Formula	Space group	System	Functional	Remark	Result
Ni5Si3	P63/mcm, hexagonal	interstitial fluorine (F_i)	r2SCAN	-	binding energy of one added F atom 1.09 eV; volume that one added F atom takes up 10.0 Å³; change of the cell's net moment with one F atom added 0.00 μB
Ba5Ga6O14	Cmc21, orthorhombic	interstitial fluorine (F_i)	r2SCAN	-	binding energy of one added F atom 1.63 eV; volume that one added F atom takes up -1.6 Å³; change of the cell's net moment with one F atom added 1 μB
Cu7Ge	Fm-3m, cubic	interstitial fluorine (F_i)	r2SCAN	-	binding energy of one added F atom 0.34 eV; volume that one added F atom takes up 16.4 Å³; change of the cell's net moment with one F atom added 0.00 μB
LaAu2In4	Pnma	interstitial F	r2SCAN	-	binding energy of one added F atom 2.88 eV; volume that one added F atom takes up 15.8 Å³; change of the cell's net moment with one F atom added 0.00 μB
HfMoC2	R3m, rhombohedral	interstitial fluorine (F_i)	r2SCAN	with the framework broken	binding energy of one added F atom -1.13 eV
Ti5Si3 (pentatitanium trisilicide)	P63/mcm, hexagonal	interstitial fluorine (F_i)	r2SCAN	-	binding energy of one added F atom 4.26 eV; volume that one added F atom takes up 1.6 Å³; change of the cell's net moment with one F atom added 0.00 μB
SrPr4Sn15	P4/mmm	interstitial F	r2SCAN	sensitive to the k-mesh	binding energy of one added F atom 3.41 eV
Zr6N	P-31m, trigonal	interstitial fluorine (F_i)	r2SCAN	-	binding energy of one added F atom 4.50 eV; volume that one added F atom takes up 4.2 Å³; change of the cell's net moment with one F atom added 0.00 μB
ordered TiGe1.5Si0.5	C2221, orthorhombic	interstitial fluorine (F_i)	r2SCAN	-	binding energy of one added F atom 0.96 eV; volume that one added F atom takes up 15.6 Å³; change of the cell's net moment with one F atom added 0.00 μB
Pd5Si	C2/m, monoclinic	interstitial fluorine (F_i)	PBEsol	-	binding energy of one added F atom 0.05 eV; volume that one added F atom takes up 14.4 Å³; change of the cell's net moment with one F atom added 0.00 μB
HfTiN2	R-3m	interstitial F	r2SCAN	-	binding energy of one added F atom -0.69 eV; volume that one added F atom takes up 13.6 Å³; change of the cell's net moment with one F atom added 0.00 μB
Zr3Zn2O	P4132, cubic	interstitial fluorine (F_i)	r2SCAN	-	binding energy of one added F atom 2.65 eV; volume that one added F atom takes up 12.1 Å³; change of the cell's net moment with one F atom added -0.86 μB